Calculated properties

Formula & Space group & Case & Functional & Remark & Result \\
\hline
S$_{2}$V & - & free-standing 2D crystal, parallel-stacked bilayer, S on top of V & PBE+D3(BJ) & - & E$_{vac}$ − E$_{F}$ 5.47 eV \\
tetragonal Co$_{2}$MoTa$_{4}$W & P4/nmm & superlattice period 2 + 2 & PET-OMat-S (machine-learned potential) & - & G$_{VRH}$ 87.26 GPa; Young's modulus (Voigt–Reuss–Hill average) 229.0 GPa \\
SbAsS2I2 & Pmc21 & 2 + 2 superlattice & PBE0@PBE & - & calculated energy gap 2.80 eV \\
tetragonal CoGe$_{4}$Ni & P4/mmm & - & revPBE & doubtful: it includes the strain energy of another functional's geometry & formation energy per atom -0.14 eV atom⁻¹ \\
rhombohedral CFLaY & R$\bar{3}$m & superlattice period 4 + 4 & WC & doubtful: the k-mesh, or the interpolation on it, may be too coarse & D(E) averaged from about 0.4 eV below to about 0.4 eV above E$_{F}$ 0.372 states/eV per atom \\
fcc Pb & - & - & PBEsol & doubtful & D(E) averaged from about 0.4 eV below to about 0.4 eV above E$_{F}$ 0.504 states/eV per atom \\
SeTeW & - & free-standing 2D crystal & PBE+D3(BJ) & - & formation energy per atom -0.17 eV atom⁻¹ \\
tetragonal PbSeSnTe & P4/mmm & - & LDA & - & unit-cell parameter a 4.370 Å; cell parameter along the c axis 6.148 Å; density ρ 7.531 g/cc; average nearest-neighbor distance 3.074 Å; average distance d$_{avg}$ from Se to the 6 nearest atoms 3.085 Å \\
Bi$_{2}$SSe$_{2}$ & - & free-standing 2D crystal, parallel-stacked bilayer, Se on top of Bi & PBEsol+D3(BJ) & - & calculated energy gap 0.62 eV \\
monoclinic Cu$_{3}$Ir$_{2}$Ni$_{3}$ & P2/m & superlattice period 1 + 1 & PET-OMat-S (machine-learned potential) & - & G$_{VRH}$ 89.94 GPa; Young's modulus (Voigt–Reuss–Hill average) 235.1 GPa; Poisson's ratio (Voigt–Reuss–Hill average) 0.307; aggregate compressional wave velocity V$_{P}$ 5.062 km/s; v$_{t}$ (polycrystal) 2.671 km/s; θ$_{D}$^el 384.4 K \\
GaS & - & free-standing 2D crystal & HSE06+D3(BJ) & - & calculated energy gap 3.36 eV \\
orthorhombic HfMoO$_{8}$V$_{2}$ & C222 & superlattice period 2 + 2 & PET-OMat-S (machine-learned potential) & - & atomic volume 12.7 A^3/atom \\